Computed values

When the second intermediate in the aqueous cleavage of the Ge-N bond of GeF3-NH2 (a cluster model of the oxidised surface of a nitride of Ge) by H2O2 (keeping its O-O bond) (3 further explicit waters, etchant at 1 mol/L, associative path; at this point: adduct) is calculated with ωB97M-V/SMD//B3LYP-D4, the Ge-N Wiberg bond order (bond to the leaving group) is 0.78, the q$_{IAO}$(central Ge) is 1.81 e, the IAO charge on the leaving N is -0.93 e and the WBI(Ge–O, new bond) is 0.67.